DFT results

With PBE, we obtain for Fe3Co2 [C2/m] (-1% biaxial strain in the (010) plane) a volume of 11.4 Å³/atom.

With PET-OMAD-S (machine-learned potential), we obtain for TlGaBi2 [P4/mmm, #123] a volume of 27.6 Å³/atom.